compound, symmetry, functional, E_f [eV per atom]
Ti4WN5, Immm, vdW-DF2, -1.6
PbHg3Se2Te2, Pm, DFT-PBE, -0.2
CdMgSTe, P3m1, DFT-PBEsol, -0.7
SnSi3Ge4, P-43m, DFT (LDA), 0.1